Simulation summary

* BiInSe3, sheet, +2.4% uniaxial strain in its plane, at right angles to a shortest lattice vector: GGA-PBE electron affinity (EA) 5.04 eV
* gallium monoselenide, two-dimensional (2D) nanosheet, +2.4% equibiaxial in-plane strain: GGA-PBE electron affinity (EA) 4.42 eV
* zirconium chloronitride, two-dimensional (2D) nanosheet, +2.4% equibiaxial in-plane strain: HSE06@PBE electron affinity (EA) 4.33 eV
* lead(II) selenite, two-dimensional (2D) nanosheet, -1.5% equibiaxial in-plane strain: GGA-PBEsol electron affinity (EA) 2.17 eV
* BiSbS3, two-dimensional (2D) nanosheet: r²SCAN (remark: doubtful) electron affinity (EA) 5.25 eV
* ordered W0.5Mo0.5O3, two-dimensional (2D) nanosheet: HSE03 (remark: doubtful) electron affinity (EA) 7.05 eV
* In2GaSb3S9, sheet: LDA (remark: doubtful) electron affinity (EA) 4.64 eV
* MoSSe, two-dimensional (2D) nanosheet, +1% equibiaxial in-plane strain: GGA-PBE (remark: doubtful) electron affinity (EA) 3.87 eV
* PtSe2, sheet, +2% uniaxial strain in its plane, at right angles to a shortest lattice vector: LDA electron affinity (EA) 4.64 eV
* As4Se3S3, sheet, +2% uniaxial strain along a shortest lattice vector: GGA-PBEsol (remark: doubtful) electron affinity (EA) 3.71 eV
* gallium monotelluride, two-dimensional (2D) nanosheet: GGA-PBEsol electron affinity (EA) 3.88 eV
* HfSnSSe3, two-dimensional (2D) nanosheet, +3% equibiaxial in-plane strain: GGA-PBEsol (remark: doubtful) electron affinity (EA) 5.86 eV
* InS, sheet, +1.5% biaxial strain in its plane: PBE0@PBE electron affinity (EA) 4.00 eV
* PtZrTiS6, two-dimensional (2D) nanosheet, +0.75% equibiaxial in-plane strain: HSE electron affinity (EA) 5.03 eV
* CdZnCl4, sheet: rSCAN electron affinity (EA) 3.70 eV
* molybdic anhydride, two-dimensional (2D) nanosheet: HSE06@PBE electron affinity (EA) 6.10 eV
* W2SSe3, sheet: GGA-PBEsol (remark: doubtful) electron affinity (EA) 3.74 eV
* GST-124, two-dimensional (2D) nanosheet: rev-vdW-DF2 (remark: doubtful) electron affinity (EA) 4.09 eV
* Bi2ScSbTe6, two-dimensional (2D) nanosheet: GGA-PBE (remark: doubtful) electron affinity (EA) 4.06 eV
* ordered AlSe0.5S0.5, two-dimensional (2D) nanosheet: HSE06@PBE (remark: doubtful) electron affinity (EA) 3.55 eV
* BaPbSn2F8, two-dimensional (2D) nanosheet, +1.5% equibiaxial in-plane strain: PBE+D3(BJ) electron affinity (EA) 1.65 eV
* yttrium trichloride, two-dimensional (2D) nanosheet, -0.75% equibiaxial in-plane strain: HSE06@PBE electron affinity (EA) 2.68 eV
* BiAsSe2Te, two-dimensional (2D) nanosheet: GGA-PBEsol (remark: doubtful) electron affinity (EA) 4.95 eV
* molybdenum(IV) selenide, two-dimensional (2D) nanosheet, cell parameters taken from MoS2: GGA-PBE electron affinity (EA) 3.88 eV